{"compound": "Ti₆FeIr", "space_group": "I4/mmm", "method": "DFT-r2SCAN", "net magnetic moment [μB/atom]": 0.00}
{"compound": "Rb₂CuPtO₄", "space_group": "Amm2", "method": "DFT-r2SCAN", "net magnetic moment [μB/atom]": 0.00}
{"compound": "MgPdIr₂O₆", "space_group": "Cmmm", "method": "DFT-r2SCAN", "net magnetic moment [μB/atom]": 0.17}
{"compound": "KCuZrF₇", "space_group": "Cmcm", "method": "r2SCAN+U", "net magnetic moment [μB/atom]": 0.00}
{"compound": "Cs₂ReCl₄F₂", "space_group": "C2/m", "method": "r2SCAN+rVV10", "net magnetic moment [μB/atom]": 0.00}
{"compound": "Fe₃Rh₄Ge", "space_group": "P4/mmm", "method": "DFT-r2SCAN", "net magnetic moment [μB/atom]": 0.49}
{"compound": "VP₂O₇", "space_group": "P-1", "method": "r2SCAN+U", "net magnetic moment [μB/atom]": 0.00}
{"compound": "CsLiRuCl₆", "space_group": "P312", "method": "r2SCAN+rVV10", "net magnetic moment [μB/atom]": 0.22}
{"compound": "Ta2CoAl3", "space_group": "R-3m", "method": "DFT-r2SCAN", "net magnetic moment [μB/atom]": 0.00}
{"compound": "Mn₄SnSe₈", "space_group": "R-3m", "method": "DFT-r2SCAN", "net magnetic moment [μB/atom]": 1.08}
{"compound": "Y₆CoPt₂", "space_group": "P2₁/c", "method": "DFT-r2SCAN", "net magnetic moment [μB/atom]": 0.00}
{"compound": "KLi3Pa2Se6", "space_group": "C2/m", "method": "r2SCAN+rVV10", "net magnetic moment [μB/atom]": 0.00}
{"compound": "Hf₃Ta₃FeGa₂", "space_group": "P-62m", "method": "DFT-r2SCAN", "net magnetic moment [μB/atom]": 0.00}
{"compound": "NiMnAsO6", "space_group": "P-31c", "method": "r2SCAN+U", "net magnetic moment [μB/atom]": 0.00}
{"compound": "Mn₃NiRh₁₂", "space_group": "P4/mmm", "method": "DFT-r2SCAN", "net magnetic moment [μB/atom]": 0.06}
{"compound": "CeCuOS", "space_group": "P4/nmm", "method": "DFT-r2SCAN", "net magnetic moment [μB/atom]": 0.25}